1. CaMgPH [R-3m], under biaxial strain of +1% in the (11-20) plane: HSE03 calculated smallest direct gap 2.924 eV, energy difference ΔE with respect to the unstrained lattice 1.218 meV/atom, average in-plane stress (tensile positive) 1.033 GPa
2. InAlO₃ [R3c]: DFT (PBEsol) calculated smallest direct gap 2.427 eV
3. GaAl₃PAs₃ [Cm], lattice fixed to that of GaAl₃PSb₃: HSE12s calculated smallest direct gap 1.197 eV
4. Y₃Sc₂Ga₂N₇ [R-3m]: PBE0 calculated smallest direct gap 2.712 eV
5. Sr₂CdSb₂ [Cmc2₁]: DFT (PBEsol) calculated smallest direct gap 0.675 eV
6. half-Heusler YNiBi [F-43m]: hybrid DFT (HSE06) calculated smallest direct gap 1.424 eV
7. Mg2CdZnO4 [P-4m2], at 8 GPa: hybrid DFT (HSE06) calculated smallest direct gap 3.052 eV
8. ZrHfGeS6 [P3m1]: TPSS calculated smallest direct gap 1.254 eV